DFT results

Crystal & Space group & Case & Functional & Remark & Result \\
\hline
gas-phase dissociative ionization e⁻ + TaO(OH)(OtBu)2 → TaO(OH)(OtBu) + OtBu⁺ (rearranged) + 2 e⁻ & - & - & ωB97M-V//ωB97X-D3(BJ) & not checked against measurements & thermochemical reaction threshold ΔE(0 K) 11.00 eV \\
the reaction Al(CH3)2Cl* → Al(CH3)Cl* + CH3* on Al/Sc-terminated Al3Sc(111) precovered with 2.5 Me-amd per nm² & - & 2.03 nm² cell, Me-amd: N,N'-dimethylacetamidinate & harmonic transition-state theory on r2SCAN+rVV10//rev-vdW-DF2 & the same calculation in rev-vdW-DF2 missed its lab check on clean surfaces' barriers; the layer rearranges into a higher form than its reference, and a lower one may exist; may be too fast, as any rise to the separated fragments isn't counted & log10(k_1/s⁻¹), forward step, T = 200 °C 4.9; log10(k_1/s⁻¹), forward step, T = 300 °C 6.2; log10(k_1/s⁻¹), forward step, T = 400 °C 7.1; decadic logarithm of the reactive sticking coefficient at 300 °C in the absence of blocking by the layer -0.7 \\
SrTiO3 in the cubic Pm-3m structure with 3.7% of the Ti atoms replaced by Sb (6.2×10²⁰ cm⁻³) & - & periodically repeated neutral dopants, lattice constants fixed at the undoped r2SCAN values, no SOC & r²SCAN & not checked against measurements; forms that distort the whole host were lower & root-mean-square matrix element for electron scattering by dopants, multiplied by the cell volume, at wavevector transfer 0.54 Å⁻¹ and 0.04 eV from the band edge 38 eV Å³ \\
SiMe2Cl2 adsorbed on bare monoclinic HfO2(-111) & - & coverage 0.76 × 10¹⁴ cm⁻², molecular state & r2SCAN+rVV10 & at best metastable, as a reacted form is lower in r2SCAN+rVV10 & min. d(Cl–Hf), adsorbate Cl to surface Hf 2.94 Å; largest-magnitude change in Si-Cl bond length on adsorption (signed) 0.028 Å \\
MgZnSe2 & P-4m2 & interstitial Au, an ordered alloy & r2SCAN+rVV10 & - & shortest Au–Se separation, defect charge +1 2.40 Å; shortest Au–Mg separation, defect charge -1 2.70 Å \\
InAl3P4 & #215 & molybdenum interstitial (Mo_i), ordered phase of the alloy, optimal growth conditions for incorporation, Mo chemical potential -0.66 eV relative to its elemental reference & r2SCAN with HSE06 band edges & a lower state may be missing; the defect may not keep this charge in a larger cell; an unsure finite-size correction; not checked against measurements & formation energy at the VBM for charge state +4 2.65 eV \\
WC & #187 & bound P–vacancy pair, with the vacancy on the W site,, P with 3 C and 1 W neighbors & r²SCAN & rough, from a coarse k-mesh & relaxation volume 0.7 Å³ \\
loss of one H atom from adsorbed CH3CH(CH3)OH to the Mo(110) surface, leaving CH3C(CH3)OH* and H*, at a PF3 precoverage of 3.6 per nm² & - & A = 1.12 nm² & rev-vdW-DF2 & - & carbon-hydrogen distance in the activated complex (bond being broken) 1.54 Å; ν_imag of the transition state (magnitude, slab frozen) 1041 cm-1; Q_ads^TS (Bader, net) -0.27 e; zero-point energy correction to the forward activation energy -0.19 eV \\
hydroxylated monoclinic ZrO2(-111), with 4.5 bridging OH per nm² & - & N atom (bonded to 3 C; one of 2 alike) of intact adsorbed 1,3-dimethylimidazol-2-ylidene, coverage 0.75 per nm² & PBEsol ΔSCF on r2SCAN+rVV10 geometries & its lab check passed, but had no case like this; a bond of the surface opens & E_B(N 1s) (adsorbate-free surface E_vac = 0, calibrated to one experimental line) 405.90 eV \\
amorphous In-Ga-Zn oxide (In:Ga:Zn = 2:3:1) & - & O atom (bonded to 1 In and 2 Ga; 3.31 Å from the defect) at an O vacancy (charge +2; the missing O was bonded to 2 In and 2 Ga; nearest metals Ga at 2.2 Å, In at 2.4 Å, In at 2.5 Å, Ga at 3.0 Å and Ga at 3.3 Å) & LAK on r2SCAN geometries & such values missed their lab check; a learned potential made the glass & ¹⁷O quadrupole coupling C_Q (eQV_zz/h) 5.31 MHz \\
bare Pt(111) & - & C atom (in CH3Al; bonded to 3 H and Al) of reacted AlMe3 (split into CH3Al (on Pt) and 2 × CH3 (on Pt)), coverage 0.94 per nm² & PBEsol ΔSCF on r2SCAN+rVV10 geometries & its lab check passed, but had no case like this; other products may be lower & E_B(C 1s) (E_F = 0, calibrated to one experimental line) 283.32 eV \\
amorphous InGaZnO_x (In/Ga/Zn molar ratio 5/1/6) & - & In atom (with a share of the trapped electrons; neighbours O at 2.05, 2.18 and 2.21 Å; nearest metal In at 2.90 Å; 2.69 Å from the defect) at an O vacancy holding one H (charge -1; as H on metal; the missing O was bonded to 1 In and 2 Zn; nearest metals Zn at 1.9 Å, Zn at 2.0 Å, In at 2.4 Å, In at 2.7 Å and Zn at 2.8 Å) & r²SCAN & a learned potential made the glass; metals trap two of the electrons, and in HSE06 such forms are almost never as stable as charge +1 & excess s-electron population in the atomic sphere over that of the same atom in the absence of the defect 0.17 \\
SiO2/GaN(1-100) stack & - & Ga dangling bond (backed by three N) (charge 0; spin moment 1 μB; 0.6 Å into the GaN from the interface; nearest its centre are Ga at 0.0 Å, N at 2.0 Å and N at 2.0 Å) in a stack & PBEsol on HSE06 geometries & atoms' shifts narrowly missed their lab check; one small model of the interface & mean initial-state O 1s core-electron binding energy shift (ΔCEBE) induced by the defect on 2 atoms lying 3.2 Å from its centre 0.07 eV; initial-state contribution to the defect-induced N 1s binding-energy shift of an atom 3.2 Å from the defect's center -0.01 eV; mean initial-state Ga 2p core-electron binding energy shift (ΔCEBE) induced by the defect on 3 atoms lying 3.3 Å from its centre 0.03 eV; initial-state contribution to the defect-induced O 1s binding-energy shift of an atom 3.3 Å from the defect's center 0.12 eV \\
CH3CH2O adsorbed on the Ir(111) surface with 3.1 preadsorbed acetylacetonate ligands per nm² & - & 1.61 nm² cell, acac: acetylacetonate & rev-vdW-DF2 & this method missed its lab check on clean surfaces; the layer has a lower arrangement that the search missed; the search may have missed a lower arrangement of the layer & formation energy E_f with respect to gaseous CH4, H2O and H2 2.01 eV \\
low-density a-InGaZnO4 model with ρ = 5.53 g·cm⁻³ & - & In atom (with a share of the trapped electrons; neighbours O at 2.14, 2.21, 2.22 and 2.36 Å; H at 1.96 Å; nearest metal Zn at 2.80 Å; 1.93 Å from the defect) at an O vacancy with one H 2.2 Å away (charge -1; as H on metal; the missing O was bonded to 2 In and 1 Ga; the metals nearest to the vacant site are In at 1.4 Å, In at 1.9 Å, Ga at 2.9 Å, Zn at 3.0 Å and Ga at 3.1 Å) & r²SCAN & such values missed their lab check, which had only other elements; a learned potential made the glass; it may ionize in a larger cell; metals trap two of the electrons, and in HSE06 such forms are almost never as stable as charge +1 & C_Q (e²qQ/h) of ¹¹⁵In 141 MHz; quadrupolar asymmetry parameter η_Q 0.52 \\
Bi3SbTe6 & #166 & potassium interstitial (K_i), atomically ordered alloy & r2SCAN+rVV10 & - & shortest K–Te separation, defect charge +1 3.12 Å \\
amorphous SiO2 with 4.1 OH per nm² & - & C atom (in a molecule with no bond to the surface; bonded to 3 H and C; one of 3 alike) of intact adsorbed tBuNH2, coverage 0.69 per nm² & r2SCAN on r2SCAN+rVV10 geometries & one small patch, and a learned potential made the glass; the surface is metastable, as it has a lower form; at best metastable, as a reacted form is lower & ground-state Bader charge of C -0.05 e; final-state Bader charge of C, including the core-hole charge -1.12 e; gain in QTAIM electron population of the adsorbate due to the core hole (exaggerates the charge transfer) 0.06; full span of initial-state C 1s XPS shifts within the set of like atoms (highest − lowest) 0.10 eV \\
reaction Rh(EtCp)(cod)* → Rh(cyclo[C(CHCH3)CHCHCHCH])(cod)* + H* on Rh(211) & - & cod: 1,5-cyclooctadiene & optB88-vdW//rev-vdW-DF2 & the same calculation in rev-vdW-DF2 missed its lab check & E_TS relative to the gas-phase reactant -2.58 eV \\
bare InP(110) & - & surface In atom (bonded to 3 P, and to Ru of the adsorbate; 0.2 Å below the adsorbate-free surface's top heavy atom) beside reacted RuO4 (split into O3Ru (on In and P) and O (on In and P)), coverage 0.68 per nm² & r2SCAN ΔSCF on r2SCAN+rVV10 geometries & its lab check passed, but had no case like this; other products may be lower & indium 3d5/2 core-electron binding energy shift (ΔCEBE) from the same level in the substrate -0.48 eV; initial-state contribution to the In 3d5/2 core-level shift relative to the substrate peak -0.57 eV; In 3d5/2 final-state shift vs. the substrate line 0.09 eV \\
In-Ga-O in the amorphous phase (In:Ga at. ratio 1:5) & - & Ga atom (bonded to 5 O; 3.77 Å from the defect) at interstitial H (charge +1; as a hydroxyl; nearest metals Ga at 2.3 Å, Ga at 2.6 Å, Ga at 2.8 Å, Ga at 2.8 Å and Ga at 2.8 Å) & HSE06 on r2SCAN geometries & such values missed their lab check; a learned potential made the glass; the sign means little, as η is near 1 & ⁷¹Ga QCC (C_Q) -22.0 MHz \\
initially bare hexagonal La2O3(0001), after replacing 5.8 O per nm² by 2 Br each & - & removal of one surface atom as LaBr3(g), 1.20 nm² cell & rev-vdW-DF2//r2SCAN+rVV10 & not checked against measurements; a rebuilt layer, which a real surface needn't reach; an upper bound & energy required for removal at the least strongly held site found, any ligands being taken from the surface 5.41 eV \\
near-interface interstitial O atom in the Al2O3-on-Al0.25Ga0.75N(0001) stack & - & 0.9 Å into the amorphous Al2O3 from interface 1, the Ga face, (0001), of Al0.25Ga0.75N against Al2O3, bonded to 3 Al at charge +1, bonded to 3 Al at charge -2 & TASK & one site in one model; shallow levels aren't counted; the defect moves or rebonds away from this site; its depth differs with its charge & thermodynamically stable charge state for E_F at the Al0.25Ga0.75N valence band maximum 1 e; equilibrium charge state with E_F at the conduction band edge of Al0.25Ga0.75N -2 e \\
Ni3Si & #221 & platinum atom occupying a nickel lattice site (PtNi), chemical potentials bounded by the elemental phases or spontaneous vacancy formation, competing compounds not considered & r²SCAN & not checked against measurements & dissolution energy of Pt from bulk Pt (Ni-rich) 0.17 eV; dissolution energy of Pt from bulk Pt (Si-rich) -0.41 eV \\
In-Zn-O in the amorphous phase (In:Zn at. ratio 1:2) & - & O atom (bonded to 2 In and 2 Zn; 2.77 Å from the defect) at an O vacancy holding two H (charge 0; as two H on metals; the missing O was bonded to 1 In and 3 Zn; nearest metals Zn at 1.9 Å, Zn at 2.0 Å, In at 2.1 Å, Zn at 2.7 Å and Zn at 2.9 Å) & LAK on r2SCAN geometries & such values missed their lab check; a learned potential made the glass; the sign means little, as η is near 1 & ¹⁷O quadrupole coupling C_Q (eQV_zz/h) 2.63 MHz \\